compound; space group; case; method; result; experimental value
Co3Pd2Si5; P4/mmm, no. 123; -; DFT (r2SCAN); "theoretical density 7.486 g/cm^3; mean nearest-neighbour (NN) spacing 2.456 angstrom; lattice parameter along the a axis 2.788 angstrom; unit-cell edge length c 15.12 angstrom; mean Pd-site bond distance (CN = 8) 2.647 angstrom"; -
MgC2; I4/mmm; -; DFT-PBEsol; "theoretical density 2.235 g/cm^3; mean nearest-neighbour (NN) spacing 1.568 angstrom; lattice parameter along the a axis 3.573 angstrom; unit-cell edge length c 5.624 angstrom; mean Mg-site bond distance (CN = 10) 2.519 angstrom"; "c = 5.03 Å (CaC2 type); MgC2 (tetragonal, P42/mnm): density = 2.1 g/cm³"
Ru3Co3Ni2; Immm, no. 71; -; DFT-PBEsol; "theoretical density 10.83 g/cm^3; mean nearest-neighbour (NN) spacing 2.509 angstrom; lattice parameter along the a axis 3.551 angstrom; unit cell dimension b 3.580 angstrom; unit-cell edge length c 14.42 angstrom; mean first-shell distance ⟨R⟩ for the Ru site 2.641 angstrom"; -
ScMn2Ga5; I4/mmm; spins alternating (101) planes; DFT-PBEsol; "theoretical density 7.029 g/cm^3; mean nearest-neighbour (NN) spacing 2.585 angstrom"; -
Zr5Al2B3; R-3m, no. 166; -; DFT (r2SCAN); "theoretical density 5.019 g/cm^3; mean nearest-neighbour (NN) spacing 2.525 angstrom; lattice parameter along the a axis 3.409 angstrom; unit-cell edge length c 53.48 angstrom; mean B-site bond distance (CN = 6) 2.401 angstrom"; -
La4Ag2MgGa; R-3m, no. 166; -; DFT (r2SCAN); "theoretical density 6.295 g/cm^3; mean nearest-neighbour (NN) spacing 3.212 angstrom; lattice parameter along the a axis 5.411 angstrom; unit-cell edge length c 27.01 angstrom; mean Mg-site bond distance (CN = 14) 3.517 angstrom"; -
PbAg2AlSe4; I222, no. 23; -; DFT-PBEsol; "theoretical density 6.771 g/cm^3; mean nearest-neighbour (NN) spacing 2.535 angstrom; lattice parameter along the a axis 6.971 angstrom; unit cell dimension b 7.051 angstrom; unit-cell edge length c 7.642 angstrom; mean Pb-site bond distance (CN = 8) 3.218 angstrom"; -
CaB2F8; P-3m1, no. 164; -; r2SCAN+rVV10; "theoretical density 2.792 g/cm^3; mean nearest-neighbour (NN) spacing 1.477 angstrom; lattice parameter along the a axis 5.610 angstrom; unit-cell edge length c 4.663 angstrom; mean Ca-site bond distance (CN = 6) 2.257 angstrom"; -